UPS [P4/nmm] / GGA-PBEsol / density of states within about 0.4 eV of the Fermi energy 1.577 states/eV per atom / spin polarisation near the Fermi level 59.15 % / highest spin magnetic moment among all atomic sites 1.618 Bohr magnetons; vs experiment: ordered moment = 1.6 μB (ZrSiS type, for U)
Ti<sub>2</sub>TaGe<sub>2</sub> [No. 127], (100) slab, 10.2 Å thick / r²SCAN / computed electronic band gap 0.00 eV